{"formula": "O-vacancy defect in amorphous Ga2O3", "case": "180-atom sample no. 8", "xc": "HSE06 (relaxed in HSE06) + transition-state theory with r2SCAN prefactors", "remark": "a learned potential made the glass; not checked against measurements", "log₁₀(D / cm² s⁻¹) at 100 °C for EF = E_CBM, including trapping at q = 0": -38.6, "log₁₀(D / cm² s⁻¹) at 200 °C for EF = E_CBM, including trapping at q = 0": -30.6, "log₁₀(D / cm² s⁻¹) at 300 °C for EF = E_CBM, including trapping at q = 0": -25.4, "log₁₀(D / cm² s⁻¹) at 400 °C for EF = E_CBM, including trapping at q = 0": -21.7}
{"formula": "single Ru adatom on Ge-substituted Mo(110) (Ge in 1/4 of the top layer)", "xc": "r2SCAN+rVV10", "remark": "the added element's arrangement is assumed", "d_min(adatom–Mo) at the saddle point of the lowest-energy hopping path [Å]": 2.21, "transition-state height above the clean surface's topmost atom, for the lowest-barrier hop [Å]": 1.52, "net atomic charge from Bader analysis at the saddle of the easiest hop [e]": -0.45, "magnitude of the adatom's Hirshfeld spin moment at the transition state of the lowest-barrier hop [μB]": 0.33}
{"formula": "amorphous Si3N4 with 4.3 NH2 and 4.3 NH per nm²", "case": "etch step (*N)2SiF2 + H2O(g) → (*N)SiF2(OH) + *NH (H2O breaking the Si-N back bond; once the site has reacted with 1 HF; the site also has a dative bond to *NH), at the Si that starts bonded to F at 1.64, F at 1.68, N at 1.86, N at 1.96 and N at 1.97 Å, whose 1.96 Å bond breaks, 1.16 nm² cell", "xc": "RPBE//r2SCAN+rVV10", "remark": "r2SCAN+rVV10 missed its lab check on barriers; a barrierless path may exist; a higher saddle may lie on the way; its edge-sharing tetrahedra may be unusually reactive; one patch of a glass that a learned potential made; one site of one small amorphous model; other bonds change too; the saddle covers only a later part of the step; the saddle covers only part of the step; the surface is metastable, as it has a lower form", "ΔE‡_rev [eV]": 1.74}
{"formula": "single Co atom on freestanding monolayer h-BN with one B vacancy", "case": "where it lands, in a periodic sheet of 71 atoms", "xc": "HSE06+rVV10 on r2SCAN+rVV10 geometries", "highest occupied molecular orbital (HOMO) energy with respect to the vacuum on the atom's side of the sheet [eV]": -6.26, "lowest unoccupied molecular orbital (LUMO) energy with respect to the vacuum on the atom's side of the sheet [eV]": -2.65}
{"formula": "c-silicon", "case": "Pt_Si–Na_i center, net spin 1 μB at charge 0 and 0 μB at charge -1", "xc": "DD-r2SCAN", "remark": "the spin is unsure; such values missed their lab check", "reorganization energy in charge state 0, from the optimized geometry of charge state -1 [eV]": 0.14, "Huang–Rhys factor in charge state 0, starting from the geometry of charge state -1": 7.1, "effective phonon frequency ħΩ for charge state 0 in the 0/-1 configuration coordinate diagram [meV]": 19, "reorganization energy in charge state -1, from the optimized geometry of charge state 0 [eV]": 0.12, "Huang–Rhys factor in charge state -1, starting from the geometry of charge state 0": 6.7, "effective phonon frequency ħΩ for charge state -1 in the 0/-1 configuration coordinate diagram [meV]": 18}
{"formula": "hexagonal ruthenium metal (Ru)", "sg": "P63/mmc", "case": "Cl trapped at a vacancy, Cl next to 9 Ru, including the vacancy's formation, Cl taken from HCl with release of H2", "xc": "r2SCAN+rVV10 on rescaled r2SCAN geometries", "remark": "not checked against measurements", "solution energy without ZPE correction [eV]": 4.49, "ZPE-corrected solution energy (ZPE from r2SCAN) [eV]": 4.48}
{"formula": "amorphous MoO3 with 4.1 OH per nm² (a model of molybdenum's native oxide)", "case": "reaction MoCp2H2 → MoH(C5H5)2* + H* (MoCp2H2 = bis(cyclopentadienyl)dihydridomolybdenum), 1.46 nm² cell", "xc": "r2SCAN+rVV10", "remark": "not checked against measurements; one patch of a glass that a learned potential made", "final-state energy with products adsorbed, relative to reactants at infinite separation [eV]": -0.86}
{"formula": "gaseous CuClBr", "case": "name: bromochlorocopper", "xc": "binary-encounter-Bethe (BEB) theory on Hartree-Fock orbitals with an ωB97M-V threshold", "remark": "not checked against measurements; Hartree-Fock's electronic state may differ from DFT's", "electron-impact ionisation rate coefficient for Maxwellian electrons at kT = 2 eV [m³/s]": 2.6e-16, "electron-impact ionisation rate coefficient for Maxwellian electrons at kT = 3 eV [m³/s]": 2.3e-15, "electron-impact ionisation rate coefficient for Maxwellian electrons at kT = 5 eV [m³/s]": 1.5e-14, "electron-impact ionisation rate coefficient for Maxwellian electrons at kT = 10 eV [m³/s]": 7.4e-14}
{"formula": "hydroxylated monoclinic ZrO2 (-111) surface with a bridging OH density of 4.5 nm⁻²", "case": "tetrakis(dimethylamido)zirconium adsorbed, 1.33 nm² cell, gas at 10 Pa", "xc": "transition-state theory on r2SCAN+rVV10", "remark": "not checked against measurements; includes a rearrangement of the surface", "log10(equilibrium coverage) of the molecularly adsorbed species at 250 °C, as a fraction of sites and with reactions neglected": 0.0}
{"formula": "antipolar orthorhombic (Pbca) Hf0.5Zr0.5O2 with Gd on 6.25% of the cation sites and compensating vacancies on 1.56% of the O sites", "case": "clamped to the polar phase's (111) plane at +2% biaxial strain, in its own lowest orientation, one quasi-random Hf15Zr15Gd2O63 cell", "xc": "DFT-PBEsol", "remark": "not checked against measurements", "shortest edge length of the pseudo-cubic unit cell [Å]": 5.077, "second-longest pseudocubic lattice parameter [Å]": 5.126, "length of the longest pseudocubic cell edge [Å]": 5.285}
{"formula": "Ca adatom on a free-standing 1H-TaS2 monolayer containing a single top-layer S vacancy", "xc": "RPBE on rev-vdW-DF2 geometries", "remark": "not checked against measurements", "Ea for penetration of the sheet from above, from the landing site [eV]": 4.15, "energy barrier for penetration through the sheet from below, measured from the landing site [eV]": 4.14}
{"formula": "amorphous SiO2 with 4.1×10¹⁴ OH/cm²", "case": "tricarbonyl(2,3-dimethylbutadiene)ruthenium adsorbed on a full inhibitor layer of acetic acid (bound by AcOH + OH* → C2H3O2* + H2O; 3.4 per nm²), less one molecule per cell,, 1.45 nm² cell, gas at 10 Pa", "xc": "transition-state theory on ωB97M-V//r2SCAN+rVV10", "remark": "not checked against measurements; one patch of a glass that a learned potential made; the slab has a lower form; with estimated vibrations", "log10(equilibrium coverage) of the molecularly adsorbed species at 250 °C, as a fraction of sites and with reactions neglected": -7.9}
{"formula": "gas-phase dissociative electron attachment e⁻ + MeC≡CMe → CH3CCCH2⁻ + H", "case": "parent molecule: 2-butyne", "xc": "B2GP-PLYP-D3(BJ)//ωB97X-D3(BJ)", "remark": "not checked against measurements", "reaction threshold energy from thermochemistry at 0 K [eV]": 3.17}
{"formula": "cubic scandium trialuminide (Al3Sc)", "sg": "Pm-3m", "case": "Ta on Sc's site at the coherent twin boundary on (111), a mirror twin, relative to its site in the bulk", "xc": "r2SCAN (VASP)", "remark": "not checked against measurements; the reference site may not be converged", "site energy at 0.0 Å from the fault center with 12 Al neighbors [eV]": 0.100, "site energy at 2.3 Å from the fault center with 12 Al neighbors [eV]": 0.015, "site energy at 4.7 Å from the fault center with 12 Al neighbors [eV]": 0.045}
{"formula": "low-density non-crystalline InGaZnO4 (mass density 5.53 g/cm³)", "case": "O atom (bonded to 1 In, 1 Ga and 2 Zn at 1.86 to 2.34 Å), defect-free, quenched sample 7", "xc": "DFT (r2SCAN)", "remark": "such values missed their lab check; a learned potential made the glass", "electric quadrupole coupling constant C_Q of the O-17 nucleus [MHz]": 1.13, "quadrupolar asymmetry parameter ηQ": 0.42}
{"formula": "boron-doped AlN, hexagonal BN-like polymorph with planarity enforced, 8.33% cation-site doping", "case": "clamped to the wurtzite phase's (0001) plane at +2% biaxial strain, one quasi-random Al44B4N48 cell", "xc": "HSE06 on r2SCAN+rVV10 geometries", "remark": "not checked against measurements", "ΔE relative to the wurtzite film [meV per formula unit]": 283.9}